Simulation summary

PET-OMAD-S+D3(BJ) (machine-learned potential) gives 2H-WS2 (P63/mmc) (+2% biaxial strain in the (0001) plane, other dimensions held) an energy relative to the unstrained cell of 13.09 meV/atom and a mean in-plane stress, positive in tension of 6.096 GPa.